Calculated properties

| compound | symmetry | functional | remark | highest-frequency Γ mode without LO–TO splitting [cm-1] |
|---|---|---|---|---|
| SrAg2O2 | I41/amd | MACE-MPA-0 (machine-learned potential) | without LO-TO splitting | 514 |